DFT results

| formula | space group | system | method | remark | result |
|---|---|---|---|---|---|
| HfO2/SiO2 on Si(110) | - | Hf atom (bonded to 6 O at 1.97 to 2.53 Å; 1.9 Å from the defect's centre; 1.1 Å into the amorphous HfO2 from the SiO2/HfO2 interface nearest the channel's upper face) at an O vacancy (charge 0; 0.9 Å into the amorphous HfO2 from the SiO2/HfO2 interface nearest the channel's upper face) in a stack | PBEsol ΔSCF on HSE06 geometries | atoms' shifts narrowly missed their lab check; one small model of the interface; without the defect, a final state kept from drawing electrons into an empty level; a final state kept from drawing electrons into an empty level; the frozen core made Hf's shifts 21% too large in test molecules | Hf 4f CLS vs. the same atom with the defect absent -0.37 eV; Hf 4f core-level shift in the initial-state approximation, with respect to the same atom in the absence of the defect 0.01 eV; final-state contribution to the Hf 4f core-level shift relative to the same atom without the defect -0.38 eV |
| amorphous HfO2 film on amorphous SiO2 | - | Hf atom (bonded to 8 O at 2.10 to 2.42 Å; 4.6 Å from the defect's centre; 2.0 Å into the amorphous HfO2 from the interface) at interstitial O (charge +2; 5.4 Å into the amorphous HfO2 from the interface) in a stack | PBEsol ΔSCF on HSE06 geometries | atoms' shifts narrowly missed their lab check; one small model of the interface; includes a wider rearrangement of the stack; the frozen core made Hf's shifts 21% too large in test molecules | Hf 4f binding energy shift relative to the average inside the defect-free amorphous HfO2 0.39 eV; initial-state Hf 4f CLS vs. the mean line of the defect-free a-HfO2 interior 0.42 eV; core-hole screening part of the hafnium 4f XPS peak shift from the mean position inside the defect-free amorphous HfO2 layer -0.03 eV |
| HfZrO4 | Pc | C on O's site next to Ta on Hf's site, polar orthorhombic phase, Hf and Zr in alternate (001) planes, charge -1, on the O site with 2 Hf at 2.12 to 2.24 Å and 2 Zr at 2.15 to 2.26 Å, atom: Hf with 6 O at 2.12 to 2.27 Å and 1 C at 2.22 Å, 2.2 Å from the defect | HSE06 ΔSCF on r2SCAN geometries | such values missed their lab check, which had only other elements; the frozen core may make Hf's shifts 10 to 20% too large | Hf 4f core-level shift (CLS) referenced to the ideal bulk crystal -0.71 eV |
| o-phase Hf0.5Zr0.5O2(100) on an amorphous SiO2 layer | - | Hf atom (bonded to 1 H at 2.02 Å and 7 O at 2.07 to 2.29 Å; bonded to the added H; 3.7 Å into the orthorhombic Hf0.5Zr0.5O2 from the interface) at interstitial H (charge -1; 4.2 Å into the orthorhombic Hf0.5Zr0.5O2 from the interface) in a stack | r2SCAN ΔSCF on HSE06 geometries | atoms' shifts narrowly missed their lab check; one small model of the interface; the alloy is an ordered stand-in; the frozen core made Hf's shifts 21% too large in test molecules | Hf 4f CLS referenced to the mean line inside the orthorhombic Hf0.5Zr0.5O2 without the defect -0.30 eV |
| amorphous HfO2 on monolayer WSe2 | - | Hf atom (bonded to 1 H at 1.87 Å and 6 O at 2.03 to 2.51 Å; bonded to the added H; 2.7 Å into the amorphous HfO2 from the interface) at interstitial H (charge -1; 1.2 Å into the amorphous HfO2 from the interface) in a stack | HSE06 ΔSCF on HSE06+D3(BJ) geometries | atoms' shifts narrowly missed their lab check; one small model of the interface; the frozen core made Hf's shifts 21% too large in test molecules | Hf 4f CLS vs. the same atom with the defect absent -1.08 eV |
| amorphous HfO2 on amorphous InGa3Zn2O8 | - | Hf atom (bonded to 6 O at 2.04 to 2.22 Å; 5.2 Å from the defect's centre; at the interface) at an O vacancy with added N (charge +4; spin moment 1 μB; at the interface) in a stack | PBEsol ΔSCF on HSE06 geometries | atoms' shifts narrowly missed their lab check; one small model of the interface; the mean of any spin-split line; includes a wider rearrangement of the stack; atoms move off their sites; the frozen core made Hf's shifts 21% too large in test molecules | Hf 4f binding energy shift relative to the average inside the defect-free amorphous HfO2 0.37 eV |
| quartz-type GeO2 | - | Hf–vacancy complex (Hf_Ge–V_O), charge +2, atom: Hf with 6 O at 1.89 to 2.65 Å, part of the defect | HSE06 ΔSCF on r2SCAN geometries | such values missed their lab check, which had only other elements; the frozen core may make Hf's shifts 10 to 20% too large | Hf 4f BE shift referenced to the hafnium-on-germanium defect with charge 0 1.42 eV |
| amorphous HfO2 film on amorphous In3GaZn2O8 | - | Hf atom (bonded to 6 O at 1.95 to 2.42 Å; 2.2 Å from the defect's centre; 5.0 Å into the amorphous HfO2 from the other interface) at an O vacancy (charge +2; 5.5 Å into the amorphous HfO2 from the interface) in a stack | PBEsol ΔSCF on HSE06 geometries | atoms' shifts narrowly missed their lab check; one small model of the interface; includes a wider rearrangement of the stack; atoms move off their sites; the frozen core made Hf's shifts 21% too large in test molecules | Hf 4f CLS vs. the same atom with the defect absent 0.57 eV; Hf 4f core-level shift in the initial-state approximation, with respect to the same atom in the absence of the defect 0.56 eV; final-state contribution to the Hf 4f core-level shift relative to the same atom without the defect 0.01 eV |